Simulation summary

rutile GeO₂, C_O, direction-averaged value for charge-neutral defects by HSE06 (partly with r2SCAN force constants) + T-matrix and Boltzmann transport (remark: the same calculation in r2SCAN missed its lab check; the change in the bonds probably reaches beyond the atoms calculated) => threshold defect concentration (10% decrease in lattice thermal conductivity κ_lat, 300 K) 7.5e+19 per cm³
beta-SiC, La_Si, charge state q = 0, spin S = 1/2 by r2SCAN + T-matrix and Boltzmann transport (remark: this method missed its lab check; leaves out scattering by the defect's spin or reorientation; may not be converged in the phonon mesh) => threshold defect concentration (10% decrease in lattice thermal conductivity κ_lat, 300 K) 1.9e+18 per cm³, threshold defect concentration (50% decrease in lattice thermal conductivity κ_lat, 300 K) 3.2e+19 per cm³
wurtzite GaN, Liᵢ, defects of charge +1, no scattering by free electrons or holes, mean over crystal directions by HSE06 (partly with r2SCAN force constants) + T-matrix and Boltzmann transport (remark: the same calculation in r2SCAN missed its lab check on dopants that give free carriers; the defect's scattering is probably a little low) => threshold defect concentration (10% decrease in lattice thermal conductivity κ_lat, 300 K) 1.5e+19 per cm³, threshold defect concentration (50% decrease in lattice thermal conductivity κ_lat, 300 K) 3.6e+20 per cm³
wurtzite AlN (space group P63mc), Se on N's site, charge +1, no free-carrier scattering, averaged over directions by r2SCAN + T-matrix and Boltzmann transport (remark: this method missed its lab check on dopants that give free carriers; the defect's scattering is probably a little low) => threshold defect concentration (10% decrease in lattice thermal conductivity κ_lat, 300 K) 2.9e+18 per cm³, threshold defect concentration (50% decrease in lattice thermal conductivity κ_lat, 300 K) 5.1e+19 per cm³
cubic diamond (C), Ce_C, electrically neutral by HSE06 (partly with r2SCAN force constants) + T-matrix and Boltzmann transport (remark: the same calculation in r2SCAN missed its lab check; from a small supercell, whose images affect the defect strongly) => threshold defect concentration (10% decrease in lattice thermal conductivity κ_lat, 300 K) 1.2e+18 per cm³, threshold defect concentration (50% decrease in lattice thermal conductivity κ_lat, 300 K) 1.4e+19 per cm³
sapphire (Al₂O₃), K_Al, defect charge -2, with off-site relaxation of K, no phonon scattering by electrons or holes, mean over crystal directions by PBEsol (partly with r2SCAN force constants) + T-matrix and Boltzmann transport (remark: the same calculation in r2SCAN missed its lab check on dopants that give free carriers; the defect's scattering is probably a little low) => threshold defect concentration (10% decrease in lattice thermal conductivity κ_lat, 300 K) 2.8e+19 per cm³, threshold defect concentration (50% decrease in lattice thermal conductivity κ_lat, 300 K) 4.9e+20 per cm³
cubic BAs, Cuᵢ, q = +1, no scattering by free electrons or holes by r2SCAN + T-matrix and Boltzmann transport (remark: this method missed its lab check on dopants that give free carriers) => threshold defect concentration (10% decrease in lattice thermal conductivity κ_lat, 300 K) 6.2e+17 per cm³, threshold defect concentration (50% decrease in lattice thermal conductivity κ_lat, 300 K) 6.6e+18 per cm³
B1 MgO, Feᵢ, q = +2, 4 unpaired spins, without phonon-carrier scattering by r2SCAN + T-matrix and Boltzmann transport (remark: this method missed its lab check on dopants that give free carriers; the defect's scattering is probably a little low; leaves out scattering by the defect's spin or reorientation; rough, as an atom is too loosely held to be harmonic) => threshold defect concentration (10% decrease in lattice thermal conductivity κ_lat, 300 K) 1.2e+19 per cm³, threshold defect concentration (50% decrease in lattice thermal conductivity κ_lat, 300 K) 1.4e+20 per cm³